Compound	Symmetry	System	Method	Result
GeSe2 (germanium(IV) selenide)	I-42d, No. 122	(110) facet, 15.0 Å film	GGA-PBE	IP 6.12 eV
tetragonal SiS2	I-42d	neutral Si interstitial, 30-atom cell	PBE+D3	calculated largest gap near EF 1.392 eV; calculated energy gap between occupied and unoccupied states 1.392 eV
ZnMg4O5	Immm, No. 71	-	rigid-ion Morse (force field)	lowest Γ-point phonon frequency excluding acoustic modes (imaginary reported as negative) 158.7 1/cm
Ge2SiC	P-4m2, No. 115	Al at the Si position (Al_Si), 1 in 8	r²SCAN	cell parameter a 3.552 Å; unit-cell edge length c 5.223 Å; ⟨dNN⟩ (dopant site, 4-fold coordination) 2.372 Å; per-atom volume change ΔV/V0 0.436 %